| Crystal | Functional | Remark | Young's modulus [GPa] | Mean bond length [Å] | Formation energy [eV/atom] | Pressure [GPa] |
|---|---|---|---|---|---|---|
| melt-quenched amorphous Si0.54N0.46 (density 2.981 g/cm³) | r2SCAN+rVV10 | a learned potential made the glass | 229 | 1.880 | -0.746 | 1.7 |